Q: What does optB88-vdW//rev-vdW-DF2 give for surface-bound B2 on aluminum-terminated RuAl(100) (remark: the same calculation in rev-vdW-DF2 missed its lab check)?
A: The formation energy (against BH3(g) and H2(g)) is 0.23 eV.

Q: What does ωB97M-V/SMD//B3LYP-D4 give for the first intermediate in the aqueous cleavage of the Si-Si bond of SiH(SiH3)(OH)-SiH3 (a cluster model of silicon) by OH⁻ (3 further explicit waters, etchant at 1 mol/L, associative path; at this point: adduct)?
A: The Si-Si Wiberg bond order (bond to the leaving group) is 0.94, the intrinsic atomic orbital charge on the central Si is 0.75 e and the intrinsic atomic orbital charge on the leaving Si is 0.32 e.

Q: What does optB88-vdW//r2SCAN+rVV10 give for the reaction O-H* + SiHCl3 → O-SiHCl2* + HCl on dried amorphous SiO2, with strained, exposed Si and 1.4 free OH per nm² (1.45 nm² cell) (remark: not checked against measurements; one patch of a glass that a learned potential made; the slab has a lower form)?
A: The reaction energy (from the separated reactants to the adsorbed products) is -0.93 eV, the reaction energy (from the separated reactants to the separated products) is -0.64 eV and the desorption energy of the gaseous product is 0.29 eV.

Task: estimate the PBEsol on r2SCAN+rVV10 geometries result for Y dopant on the Al sublattice at the (10-10)-plane 180° domain wall in wurtzite AlN (the zigzag inversion boundary IDB*, at +2% biaxial strain across the polar axis, charge 0, one defect per 93 Å² of wall, wall moving held flat) (remark: not checked against measurements).
Answer: barrier for the wall to step through the defect (easier direction) 2.296 eV, barrier for the wall to step through the defect (harder direction) 2.492 eV, highest overall climb for the wall to pass the defect (easier direction) 2.445 eV, highest overall climb for the wall to pass the defect (harder direction) 2.492 eV and barrier for the same area of wall without the defect 2.288 eV

Q: What does rev-vdW-DF2 give for the reaction NH3* + Cl* → NH2* + HCl* on Hf/N-terminated HfN(100) (remark: freeing the products takes more than this barrier; a reactant or product has no intact minimum)?
A: The N-H distance in the transition state (breaking bond) is 2.33 Å, the H-Cl distance in the transition state (forming bond) is 1.35 Å, the magnitude of the transition state's imaginary frequency (rigid slab) is 148 cm-1, the net Bader charge on the adsorbate in the transition state is -0.77 e and the zero-point correction to the forward barrier is -0.16 eV.

Q: What does rev-vdW-DF2 give for the band of the wag of BH2 bonded to two Si (mixed with the antisymmetric Si-B stretch of BH2 bonded to two Si; bend of SiH bonded to B and two Si; one mode per cell) at the reacting site after the step BH3(g) + H* → BH2* + H2(g) (at a surface Si atom) on Si(001)-(2×1) surface covered with adsorbed hydrogen (2.4 nm² cell) (remark: not checked against measurements; the product may have lower forms)?
A: The infrared intensity (per cell, field normal to the surface) is 6.8 km/mol.

Q: What does r2SCAN meta-GGA give for a Ga atom (bonded to 4 O; 3.53 Å from the defect) at an O vacancy holding one H (charge +1; as H on metal; the missing O was bonded to 2 In and 2 Zn; nearest metals In at 2.2 Å, Zn at 2.3 Å, Zn at 3.2 Å, In at 3.3 Å and Ga at 3.5 Å) in low-density amorphous InGaZnO4 (5.24 g/cm³) (remark: not checked against measurements; a learned potential made the glass; includes a lasting rearrangement of the glass; without the cell's charged background, about 0.2 eV higher per unit of positive charge; with the core hole its sign may differ)?
A: The initial-state Ga 1s binding-energy shift (relative to its element's mean in the defect-free film) is 0.01 eV and the initial-state Ga 1s binding-energy shift (relative to the same atom without the defect) is 0.04 eV.

Q: What does HSE06 on r2SCAN+rVV10 geometries give for polar orthorhombic (Pca21) ZrO2 with Ti on 12.5% of the cation sites ((001) film at +2% biaxial strain, one quasi-random Zr28Ti4O64 cell) (remark: not checked against measurements; the polar phase is strongly distorted)?
A: The computed band gap (counting any defect levels) is 4.8 eV.

Task: estimate the scalar-relativistic ωB97M-V result for a single gas-phase pair of neutral Ca and Sb atoms (lowest electronic state found, relative to the separate atoms) (remark: not checked against measurements).
Answer: interaction energy (0.6 Å apart) 1028.5 eV, interaction energy (0.7 Å apart) 606.6 eV, interaction energy (0.8 Å apart) 380.2 eV, interaction energy (0.9 Å apart) 250.9 eV, interaction energy (1 Å apart) 171.1 eV and interaction energy (1.1 Å apart) 117.9 eV

Task: estimate the HSE06 hybrid DFT result for an O vacancy near the SiO2/Si0.75Ge0.25(001) interface, Si0.75Ge0.25 coherently strained to Si (5.7 Å into the amorphous SiO2 from interface 1, total charge 0, reaction: Si-Si + H2O → Si-OH + H-Si) (remark: one path at one site in one model; not checked against measurements).
Answer: energy of the initial state relative to the neutral site alone and H2O in the gas -0.17 eV, energy of the transition state relative to the neutral site alone and H2O in the gas 1.17 eV and energy of the final state relative to the neutral site alone and H2O in the gas -1.94 eV

Task: estimate the r2SCAN with HSE06 band edges result for a Gd-on-Si substitution in orthorhombic silicon carbodiimide nitride (Si2CN4) in Aea2 (with the pure elements as reservoirs) (remark: not converged with the cell's size; the guest's 4f shell is frozen; not checked against measurements).
Answer: formation energy with Fermi level in mid gap 0.29 eV and most stable charge with Fermi level in mid gap -1 e

Q: What does transition-state theory on r2SCAN-D4//PBE0-D3(BJ) with Lindemann falloff give for the gas-phase reaction AlHCl2 → AlCl + HCl (remark: the same calculation in ωB97M-V missed its lab check on main-group rates)?
A: The log10 of the rate constant in s⁻¹ (300 °C, in 100 Pa of N2) is -12.8.

Q: What does RPBE//rev-vdW-DF2 give for Si2H6(ads) → SiH3SiH2(ads) + H(ads) on Mo(110) at a Cl precoverage of 5.3 nm⁻² (1.12 nm² cell) (remark: the top lies below the separated reactants or products)?
A: The energy of the transition state relative to the gas-phase reactant is -1.20 eV.

Task: estimate the HSE06 on r2SCAN geometries result for SnO2 (P42/mnm) doped on the Sn site at an atomic ratio Ta/(Ta+Sn) of 4.17% (1.1×10²¹ cm⁻³) (periodic array of neutral dopants, at the undoped r2SCAN lattice, no spin-orbit coupling) (remark: this method missed its lab check; the Fermi level is uncertain).
Answer: Fermi level above the valence band edge 4.143 eV and rise of the absorption edge 1.508 eV

Q: What does transition-state theory on CCSD(T)//PBE0-D3(BJ) give for the gas-phase reaction In(OEt)3 → In(OH)(OEt)2 + C2H4 (remark: not checked against measurements)?
A: The log10 of the high-pressure rate constant in s⁻¹ (200 °C) is -14.4, the log10 of the high-pressure rate constant in s⁻¹ (300 °C) is -9.4 and the log10 of the high-pressure rate constant in s⁻¹ (400 °C) is -5.9.

Task: estimate the HISS result for a regular As-As bond with added F near the interface of Al2O3 on As-terminated In0.5Ga0.5As(001) (1.2 Å into the In0.5Ga0.5As from interface 1, the upper As-terminated (001) face of In0.5Ga0.5As against Al2O3) (remark: one site in one model; the passivant doesn't stay bonded at the defect; includes a wider rearrangement of the stack; the same calculation in HSE06 missed its lab check).
Answer: transition level above valence band of In0.5Ga0.5As (0/-1) 0.10 eV

Task: estimate the RPBE//rev-vdW-DF2 result for *N2H4 → *NH2NH + *H on NH*-precovered Rh(111), 7.9 NH* nm⁻² (1.01 nm² cell) (remark: the layer rearranges into a higher form than its reference, and a lower one may exist).
Answer: reverse activation barrier from the separately adsorbed products 0.24 eV, energy of the transition state relative to the gas-phase reactant 1.84 eV and energy of the transition state less that on the clean surface, both relative to the gas 1.56 eV

Q: What does PBEsol + non-self-consistent spin-orbit coupling on rescaled r2SCAN geometries give for cubic columbium (Nb) in Im-3m (remark: not checked against measurements)?
A: The bulk ballistic conductance per area at 300 K (along [011]) is 1.91 ×10¹⁵ S/m².

Q: What does PBE0-D3(BJ) on r2SCAN+rVV10 geometries give for the reaction Si-N + H2 → Si-H + H-N of one molecule with one Si-N bond in amorphous Si3N4 (at one 1.79 Å bond picked for a low transition state, with the attacked Si bonded to 4 N, and the leaving N to 3 Si at angles of 108° and 123° to the bond) (remark: not checked against measurements; a learned potential made the glass)?
A: The energy of the molecule beside the bond before it reacts (relative to the free gas and the empty glass) is 0.70 eV.

Task: estimate the r2SCAN+rVV10 result for AlMe3 adsorbed on AlN(10-10), with one OH on each top Al and one H on each top N (coverage 1.08 per nm², intact) (remark: not checked against measurements; counts from the monomer, though the vapour can be largely dimers; the surface is metastable, as it has a lower form).
Answer: adsorption energy (negative if bound) -1.45 eV

Task: estimate the PBEsol on rescaled r2SCAN geometries result for a free-standing 4.97 nm thick (0001) film of Os in P63/mmc (23 atomic layers) (remark: not checked against measurements).
Answer: excess energy over the bulk crystal (0 K) 0.118 eV/atom and excess energy per nominal surface area (0 K) 3.38 J/m²

Task: estimate the ωB97M-V/SMD//B3LYP-D4 result for the reaction of SiF3–OSiH3 (model compound for SiO2) with HF and the H3O⁺ ion that cleaves the Si–O linkage in water (3 further explicit waters, etchant at 1 mol/L, its parts already together, associative path) (remark: this method missed its lab check).
Answer: Gibbs energy barrier at 25 °C (largest rise from the reactants or any minimum reached first) 42.4 kJ/mol and log10 of the Eyring rate per bond in s⁻¹ (25 °C, 1 mol/L of preassociated etchant) 5.4

Q: What does r2SCAN+rVV10 with HSE06 band edges give for a Na-on-Mo substitution in 2H-molybdenum(IV) selenide?
A: The zero phonon line (hole capture at charge -2) is 0.92 eV, the relaxation energy (hole capture at charge -2) is 0.03 eV and the emission width at 300 K (hole capture at charge -2) is 0.09 eV.

Task: estimate the HSE06 on r2SCAN geometries result for an In atom (with a share of the trapped electrons; neighbours O at 2.17, 2.17 and 2.43 Å; nearest metal Zn at 2.70 Å; 1.08 Å from the defect) at an O vacancy (charge 0; the missing O was bonded to 1 In, 1 Ga and 1 Zn; nearest metals In at 1.1 Å, Zn at 1.8 Å, Ga at 2.9 Å, Zn at 3.1 Å and Zn at 3.3 Å) in amorphous In-Ga-Zn oxide (In:Ga:Zn = 1:1:4) (remark: such values missed their lab check, which had only other elements; a learned potential made the glass).
Answer: quadrupole coupling C_Q of ¹¹⁵In -385 MHz and field-gradient asymmetry η 0.87

Task: estimate the HSE06 hybrid DFT result for a P-on-N substitution complexed with H at an interstitial site in wurtzite gallium mononitride (charge 0, spin 1/2, about Cs symmetry, nucleus: N with 4 Ga at 1.94 to 1.96 Å, 4.93 Å from the atom with the most spin) (remark: this charge is never the stable one).
Answer: net p spin on the atom (in its PAW sphere) 0.024 electrons

Task: estimate the r2SCAN+rVV10 result for the reaction SiH3(NiPr2) → SiH2(NiPr2)* + H* (SiH3(NiPr2) = (diisopropylamino)silane) at a full inhibitor layer of (dimethylamino)trimethylsilane (bound by SiMe3(NMe2) → SiC5H14N* + ½ H2; 2.0 per nm²), less one molecule per cell, on clean (110) facet of W (1.48 nm² cell).
Answer: reacting Si-H distance at the transition state 1.97 Å, reacting Si-W distance at the transition state 2.49 Å and reacting H-W distance at the transition state 1.78 Å

Task: estimate the r2SCAN meta-GGA result for Ni–Al vacancy pair in cubic nickel monoaluminide (NiAl) in Pm-3m (remark: this method missed its lab check on diffusion in compounds; its lowest form is 2 × Ni vacancy plus Ni on Al's site; a lower path may exist).
Answer: migration barrier 1.57 eV, activation energy of diffusion, formation plus migration (stoichiometric crystal at 300 °C) 3.44 eV, migration barrier counted from the lowest metastable state on its path 1.47 eV and saddle-point energy relative to the unreconstructed defect 0.96 eV

Q: What does a collision-limit estimate on PBE0-D3(BJ) give for the gas-phase reaction Zr(NHMe)4 → Zr(NHMe)3 + NHMe (remark: not checked against measurements)?
A: The log10 of an upper bound on the high-pressure rate constant in s⁻¹ (200 °C) is -21.2, the log10 of an upper bound on the high-pressure rate constant in s⁻¹ (300 °C) is -14.2 and the log10 of an upper bound on the high-pressure rate constant in s⁻¹ (400 °C) is -9.3.

Task: estimate the RPBE//r2SCAN+rVV10 result for the reaction O(surface) + F2(g) → 2 F(surface) + 1/2 O2(g) on initially bare rutile-phase TiO2(110) with O replaced by F (2 F per O) at an areal density of 2.6 O nm⁻² (1.15 nm² cell) (remark: not checked against measurements; sensitive to the slab's thickness).
Answer: mean reaction energy (from zero up to this coverage) -4.32 eV

Q: What does r2SCAN-D4/SMD//B3LYP-D4 give for Ge-H oxidation of GeF3-H by HO2⁻(aq) (3 further explicit waters, etchant at 1 mol/L, multistep oxidation) (remark: this method missed its lab check)?
A: The Gibbs energy of the fourth transition state relative to the separated reactants (2 H transfers, 25 °C) is -31.1 kJ/mol, the Gibbs energy of the fourth intermediate relative to the separated reactants (adduct, 25 °C) is -32.9 kJ/mol, the Gibbs energy of the fifth transition state relative to the separated reactants (H-O forms, Ge-H breaks and O-O breaks, 25 °C) is -10.2 kJ/mol and the Gibbs energy of the product complex relative to the separated reactants (25 °C) is -459.5 kJ/mol.

Q: What does BEEF-vdW on rescaled rev-vdW-DF2 geometries give for N substituting for one Mo atom at a depth of 1.7 Å in Si-terminated hexagonal MoSi2(10-11) (N relaxes off the site) (remark: the same calculation in rev-vdW-DF2 missed its lab check on pure metals; metastable, as a structure with a displaced host atom lies lower)?
A: The substitution energy (N taken from gaseous NH3 minus 3/2 H2, Mo returned to solid Mo) is 2.75 eV and the segregation energy (from the like site 4.6 Å deep, negative if this site is favored) is -1.93 eV.

Q: What does PBE0-D3(BJ)//ωB97X-D3(BJ) give for the gas-phase ion-pair formation e⁻ + AsFBr → AsBr⁺ + F⁻ + e⁻ (remark: not checked against measurements)?
A: The thermochemical threshold energy at 0 K is 9.79 eV.